Computed values

At the RPBE level, GaInO<sub>3</sub> [R3m] (remark: doubtful: it includes the strain energy of another functional's geometry) shows a ΔH<sub>f</sub> of -1.06 eV per atom.